Calculated properties

formula  space group  case  functional  remark  result  measured
cubic double perovskite TaAlSr₂O₆  -  -  HLE17  -  calculated smallest valence-to-conduction band gap at the same k-point 3.855 eV  -
ScB3N4  Amm2  Imm2 order  OFR2  -  median photon energy of the optical transitions 5.547 eV  -
PbMnTeO₆  P312  -  MS-B86bl  not the ground state  net spin moment 0.33 μ_B/atom  -
SnO  -  two-dimensional crystal  DFT-PBEsol  -  electron affinity χ 2.53 eV  -
ZnAl4As4S  R3m  -  PET-OMAD-S (machine-learned potential)  without LO-TO splitting  highest-frequency Γ mode without LO–TO splitting 439 cm⁻¹  -
Y₄CSn₂  I4/mmm  -  DFT-PBEsol  without LO-TO splitting  highest-frequency Γ mode without LO–TO splitting 480 cm⁻¹  -
Co₆NbV  P-6m2  -  PET-OMat-S (machine-learned potential)  -  volume 11.5 A^3/atom  -
NiPtMo₄  P2/m  -  MACE-MPA-0 (machine-learned potential)  without LO-TO splitting  highest-frequency Γ mode without LO–TO splitting 201 cm⁻¹  -
Co₂CuFeLa₄Ge₈  Cm  -  DFT-r2SCAN  -  shortest La–neighbor distance in the first coordination shell 3.147 angstrom; largest La–ligand distance in the first coordination shell 3.672 angstrom  -
CuNi₂  P2/m  -  DFT-PBEsol  -  heat of formation 0.03 eV per atom  -
bcc Ar  -  -  rVV10  -  structural energy difference ΔE relative to the hcp phase 5.31 meV/atom  -
4H(a)-TaSe₂  -  +4.5% biaxial strain parallel to (0001)  rev-vdW-DF2  -  near-Fermi-level density of states (DOS, window half-width ≈ 0.4 eV) 0.731 states/eV per atom; E(ε) − E(0) 50.08 meV/atom; mean biaxial stress (tension positive) 7.763 GPa  -
K2CoTe2  Ibam  no spin  DFT-PBEsol  -  ΔE vs. the FM-initialized calculation 130.7 meV per Co atom  -
HgZn₄SeTe₄  P1  +2.4% biaxial strain parallel to (001)  r2SCAN0  -  calculated smallest valence-to-conduction band gap at the same k-point 2.248 eV  -
H₄FeO₂Br₂  C2/m  +−+− spin arrangement  DFT-r2SCAN  -  net spin moment 0.00 μ_B/atom  -
TiAlLaO₅  C2/c  -3% biaxial strain parallel to (001)  DFT-r2SCAN  -  harmonic average of the effective mass of holes over crystal directions 2.864 m_e; E(ε) − E(0) 20.48 meV/atom; mean biaxial stress (tension positive) -8.801 GPa  -
PdCaBN  P4/nmm  +1% biaxial strain parallel to (110)  SevenNet-l3i5 (machine-learned potential)  -  volume 14.0 A^3/atom  -
PbCs₂Te₂  Ibam  -  DFT-r2SCAN  doubtful  CBM effective mass 1.32 m_e  -
Bi₅SeS₄  Immm  -  DFT-PBEsol  -  calculated bandgap 0.00 eV  -
Zr₄Sr₃BaO₁₂  P-42m  -0.5% biaxial strain parallel to (001)  PBE0  -  calculated bandgap 5.85 eV  -
stannite SnCdCu₂S₄  I-42m  uniaxial strain ε = +0.5% along [110]  SCAN0  -  calculated smallest valence-to-conduction band gap at the same k-point 2.005 eV  unstrained SnCdCu2S4 (stannite, I-42m): band gap = 1.24 eV (300 K, direct, average or recommended value)
InPd₄Co  Cmmm  keeping the AuPd₄In lattice  DFT-PBEsol  -  near-Fermi-level density of states (DOS, window half-width ≈ 0.2 eV) 0.978 states/eV per atom; spin polarization near EF -61.03 %; Hill shear modulus 41.85 GPa; Hill-averaged Young's modulus 112.9 GPa; highest spin magnetic moment among all atomic sites 1.948 μ_B; polycrystalline Poisson's ratio ν (Hill average) 0.349  -
TaNb₁₁  Cmmm  pressurized to 9 GPa  r2SCAN+D3(BJ)-ATM  -  volume 17.0 A^3/atom  -
SrCdSSe  R3m  -  DFT-HSE06  -  calculated smallest valence-to-conduction band gap at the same k-point 2.738 eV; harmonic average of the effective mass of holes over crystal directions 0.517 m_e  -